Computed values

Compound  Space group  Functional  Volume [Å³/atom]
Li₂AgAsSeS₃  Cm, No. 8  MACE-MPA-0 (machine-learned potential)  22.5
LaCrB₄  Cmmm, No. 65  DFT-PBEsol  10.6